Calculated properties

BiO4Ta (space group Pnna) by perturbation theory (r2SCAN) → electronic permittivity, as AMSET was given it 5.4
ordered CdSe0.2S0.8 (space group I-4), temperature: 600, bands: hse06, carriers: holes, doping: 19 by perturbation theory (r2SCAN) → electronic permittivity, as AMSET was given it 5.7
Lu3CuO6 (space group P-1) by perturbation theory (r2SCAN+U) → electronic permittivity, as AMSET was given it 6.1
CaCd2Se3 (space group Imm2) by perturbation theory (r2SCAN) → electronic permittivity, as AMSET was given it 5.2
wurtzite ZnTe (space group P63mc) by perturbation theory (r2SCAN) → electronic permittivity, as AMSET was given it 7.7
ordered Mg0.5Zn0.5O (space group P3m1) by perturbation theory (r2SCAN) → electronic permittivity, as AMSET was given it 3.4
LT-GePtTi by perturbation theory (r2SCAN) → electronic permittivity, as AMSET was given it 17.4
GaLiS2 (space group Pna2_1) by perturbation theory (r2SCAN) → electronic permittivity, as AMSET was given it 4.6
InScSe3 (space group Cmc2_1) by perturbation theory (r2SCAN) → electronic permittivity, as AMSET was given it 7.3
As3Ga3In2S3 (space group P31m), temperature: 900, bands: hse06, carriers: electrons, doping: 19 by perturbation theory (r2SCAN) → electronic permittivity, as AMSET was given it 8.2
AlCu2InO4 (space group P-3m1) by perturbation theory (r2SCAN) → electronic permittivity, as AMSET was given it 5.1
Mg3ZnO4 (space group Pm-3m) by perturbation theory (r2SCAN) → electronic permittivity, as AMSET was given it 3.4